DFT results

Formula; Case; Functional; Remark; IR intensity gain per cell, expressed as a single line of equal peak height [km/mol]
clean 2×1-reconstructed Si(001) surface; gain peak (mostly the antisymmetric Si-H stretch of SiH2 bonded to Si) in the infrared difference spectrum (after less before, reacting groups only, field normal to the surface, 20 cm-1 line width) of the step Si2H6(g) → Si2H5* + H* (at the two atoms of one dimer (bare Si and bare Ge)), cell covering 2.4 square nanometres; r2SCAN+rVV10; "not checked against measurements; this method's intensities are noisy on Si and Ge, and weak ones by twofold or more; the product may have lower forms"; 40
α-cristobalite SiO2(101) with 4.9 single silanols per nm²; gain peak (mostly the antisymmetric deformation of CH3 bonded to N) in the infrared difference spectrum (after less before, reacting groups only, field normal to the surface, 20 cm-1 line width) of the step O-H* + SiMe2(NMe2)2 → O-SiMe(NMe2)2* + CH4, 1.6 nm² cell; r2SCAN+rVV10; "not checked against measurements; the product may have lower forms"; 14